We ran RPBE on Ni substituting for Al at the (112)[1-10] symmetric tilt grain boundary in θ-CuAl2 (one solute atom per 0.83 nm²) (remark: not checked against measurements) and found that its minimum segregation energy over all sites, relative to a substitutional site in bulk CuAl2 (negative if bound) is -0.96 eV.
We ran r2SCAN on Mg substituting for Cu at the coincidence interface of Al-terminated θ-CuAl2(001) with TiN(001) (one solute atom per 0.72 nm², matched at 1:4 surface cells, rotated by 0°, TiN strained by 0.3% and 0.3%) (remark: not checked against measurements; an idealized interface, with no sites tried inside the TiN) and found that its minimum segregation energy over all sites, relative to a substitutional site in bulk CuAl2 (negative if bound) is 0.15 eV.